Simulation summary

formula & case & theory & remark & energy barrier measured from the isolated adsorbed reactants [eV] \\
\hline
the reaction iPr-amd* + CH3CH2OH* → HiPr-amd* + CH3CH2O* on Cu(111) & HiPr-amd: N,N'-diisopropylacetamidine, iPr-amd: N,N'-diisopropylacetamidinate & r²SCAN+rVV10//rev-vdW-DF2 & the same calculation in rev-vdW-DF2 missed its lab check & 0.04 \\
surface reaction Al(CH3CH(CH2)CH3)2(ads) + NiCl2(ads) → Al(CH3CH(CH2)CH3)2Cl(ads) + NiCl(ads) on Al/Ni-terminated NiAl(110) & - & RPBE//rev-vdW-DF2 & the saddle has no imaginary mode on a rigid slab & 0.59 \\
reaction SiCH3* + H* → CH4* + Si* on Si-terminated tetragonal WSi2(112) & - & RPBE//rev-vdW-DF2 & - & 2.24 \\
the reaction HCl* + O* → OH* + Cl* on Si-terminated C49-TiSi2(021) (axes a < c < b) & - & rev-vdW-DF2 & this method missed its lab check; the top lies below the separated reactants or products & -0.03 \\
AlI3* + CoCl2* → AlClI3* + CoCl* on CoAl(110) (Al/Co termination) & - & r²SCAN+rVV10//rev-vdW-DF2 & the same calculation in rev-vdW-DF2 missed its lab check; an adsorbate has partly split; the energy of spin polarization is rev-vdW-DF2's; close to its periodic image, so may depend on the cell's size; may be too high, as its change with spin is borrowed; only an estimate, as no saddle converged; the slab's lower magnetic state isn't used & 0.78 \\
reaction Rh(acac)(CO)2* + O* → Rh(CO)2* + CH3C(O)2CHC(CH3)O* on Rh(111) precovered with 7.6 O per nm² & 1.57 nm² cell, acac: acetylacetonate & rev-vdW-DF2 & this method missed its lab check on clean surfaces' barriers; the layer rearranges into a higher form than its reference, and a lower one may exist; the search may have missed a lower arrangement of the layer; the barrier may be too low, as DFT didn't follow the whole path; DFT didn't follow the whole path & 2.09 \\
elementary step *AlH3F + *RuF4 → *RuHF4 + *AlH2F on the Ru(0001) surface & - & optB88-vdW//rev-vdW-DF2 & the same calculation in rev-vdW-DF2 missed its lab check; only an estimate, as no saddle converged & 1.71 \\
CHCHCHCH(CH)O + O → CHCHCHCH(C)O + OH reaction with all species adsorbed on Mo(111) & - & rev-vdW-DF2 & this method missed its lab check & 1.03 \\